Calculated properties

Q: What does DFT-LDA give for GeSi2N4 (R3m) (+3.6% biaxial strain in the (11-20) plane)?
A: The relative change in the (11$\bar{2}$0) interplanar spacing is -1.097 %.

Task: estimate the GGA-PBE result for ZrHf$_5$N$_6$ (P$\bar{6}$m2, no. 187) ((11$\bar{2}$0) biaxial strain, ε = -1.2%).
Answer: relative change in the (11$\bar{2}$0) interplanar spacing 0.639 %

Q: What does GGA-PBEsol give for Co$_6$WTa (P$\bar{6}$m2, no. 187) ((11$\bar{2}$0) biaxial strain, ε = +0.75%)?
A: The relative change in the (11$\bar{2}$0) interplanar spacing is -0.535 %.

Task: estimate the r²SCAN result for corundum-type Mg4Ta2O9 (P-3c1) (-1.5% biaxial strain in the (11-20) plane).
Answer: relative change in the (11$\bar{2}$0) interplanar spacing 1.069 %